Computed values

freestanding (110)-oriented rutile TiO₂ (P42/mnm) film 4 cation layers thick, 2×1 slab, coverage of 2 HCl per 38 Å² on each face
functional: r2SCAN on r2SCAN+rVV10 geometries
remark: not checked against measurements; these methods wrongly put other TiO2 phases below rutile
energy relative to the bulk rutile (P42/mnm) phase and free HCl at 0 K: -39.9 meV per cation